{"compound": "Na2MgGeTe4", "space_group": "I-42m", "method": "r2SCAN", "net spin moment [μ_B/atom]": 0.0}
{"compound": "TiVC2", "space_group": "R-3m", "method": "r2SCAN", "relative spread of the superconducting gap over the Fermi surface (r2SCAN, with any SOC correction) [%]": 63, "London penetration depth λ_L in the clean limit [nm]": 51, "coherence length ξ of the defect-free superconductor from r2SCAN, with any correction for spin-orbit interaction [nm]": 85, "r2SCAN λ⟨ω²⟩ with spin-orbit correction where applied [meV²]": 1271, "α²F-weighted log-average phonon energy from r2SCAN, including any correction for SOC [meV]": 36.7}
{"compound": "Sr5Bi2O2", "space_group": "P4/mmm", "method": "phonons at Γ and the response to a field (r²SCAN)", "AMSET input static dielectric constant ε_0": 19.4, "effective PO phonon energy ħω_PO [meV]": 24}
{"compound": "Ag2HgGeS4", "space_group": "Pc", "method": "r2SCAN", "net spin moment [μ_B/atom]": 0.0}
{"compound": "Sr2O(CN2)", "space_group": "C2/c", "method": "rev-vdW-DF2", "volume per atom [Å^3/atom]": 16}
{"compound": "Pd5Ge", "space_group": "C2/m", "system": "(011)-oriented surface", "method": "r2SCAN", "electron work function [eV]": 4.8}
{"compound": "ScTe5", "space_group": "P-1", "system": "(01-1)-oriented surface", "method": "r2SCAN", "remark": "perhaps lowered by a distortion", "surface energy γ [J m⁻²]": 0.0}
{"compound": "Rb2LiTbCl6", "space_group": "Fm-3m", "system": "(111) surface", "method": "r2SCAN", "surface energy γ [J m⁻²]": 0.2}
{"compound": "Hf5BN4", "space_group": "I4/m", "system": "anion: N", "method": "r2SCAN", "ΔE_rxn for hydrolytic decomposition yielding NH3 [eV per H₂O]": -2.48}
{"compound": "SrTeO4", "space_group": "Pbcn", "method": "Boltzmann equation in r²SCAN", "off-diagonal fraction κ_OD/κ_L at room temperature (BTE, r2SCAN) [%]": 7.09, "ratio of κ_L in the most conductive direction to that in the least conductive at room temperature (Boltzmann transport, r²SCAN)": 2.19, "minimum over directions of the r2SCAN lattice thermal conductivity (LTC) at room temperature [W m⁻¹ K⁻¹]": 1.80, "average phonon broadening relative to mode frequency at room temperature from the BTE with the r2SCAN functional [%]": 1.84, "average κ_L at room temperature (BTE, r2SCAN) [W m⁻¹ K⁻¹]": 3.00}
{"compound": "Ga2MoO6", "space_group": "P42/mnm", "system": "temperature: 300", "method": "Boltzmann equation in PBEsol", "average lattice thermal conductivity at room temperature from the Boltzmann transport equation (PBEsol) [W m⁻¹ K⁻¹]": 4.49, "lowest directional κ_L at room temperature from the PBEsol phonon Boltzmann transport equation [W m⁻¹ K⁻¹]": 3.97, "ratio of highest to lowest directional lattice thermal conductivity at room temperature from the Boltzmann transport equation with PBEsol": 1.20, "PBEsol-BTE average phonon linewidth normalized by frequency at room temperature [%]": 6.12, "fraction of lattice thermal conductivity due to wave-like tunneling at room temperature from the Boltzmann transport equation with PBEsol [%]": 20.90}
{"compound": "Cu2MgGeTe3S", "space_group": "Cm", "method": "r²SCAN+rVV10", "E_form [eV/atom]": -0.4}
{"compound": "Li7NbO6", "space_group": "R3", "method": "HSE06", "net spin moment [μ_B/atom]": 0.0}
{"compound": "TlHfSe2", "space_group": "R-3m", "system": "(0001)-oriented surface", "method": "r²SCAN+rVV10", "surface energy γ [J m⁻²]": 0.3}
{"compound": "β-Li3VO4", "method": "TASK", "computed TASK lowest direct band gap minus fundamental band gap [eV]": 0.05}
{"compound": "Mg2Ni2Ga", "space_group": "C2/c", "system": "(221)-oriented surface, NSP calculation", "method": "r2SCAN", "electron work function [eV]": 4.1}